Simulation summary

Ga2GeTe (space group Pmn2_1) by GGA-PBEsol => density of states within about 0.4 eV of the Fermi energy 0.065 states/eV per atom, configurational energy (I-42d ordering taken as zero) 34.91 meV/atom
La2CoO4 (space group Cmce), spin-restricted by r²SCAN => density of states within about 0.4 eV of the Fermi energy 0.315 states/eV per atom
Lu2Br5 (space group P2_1/m) by OFR2 (remark: doubtful: the average over energy may be far from the value at the Fermi level itself, and can even change the other way) => density of states within about 0.4 eV of the Fermi energy 0.366 states/eV per atom
Ti8NiHg3 (space group P4/mmm), same cell size and shape as Ti8NiZn3 by LDA => density of states within about 0.4 eV of the Fermi energy 0.972 states/eV per atom